We ran revPBE+D3 on pyrite-type MnS2 (remark: D3 may have made this false) and found that its spin moment of Mn is 1.33 μB. When MnS2 (Pa-3) is measured, the ordered moment is 5 μB (pyrite, for Mn). We ran r²SCAN on cubic perovskite BaZrO3 (structure relaxed with r2SCAN+rVV10) and found that its electronic permittivity is 4.48. In experiments on BaZrO3 (Pm-3m), the electronic permittivity is 4.